DFT results

We ran mBJ on orthorhombic HfGe3O8 (space group Cmmm, no. 65) and found that its calculated band gap is 3.8 eV.

When trigonal tantalum niobium carbide (TaNbC) (space group P-3m1, no. 164) ((11-20)-plane biaxial strain: -1.5%) is calculated with optB86b-vdW, the calculated band gap is 0.0 eV.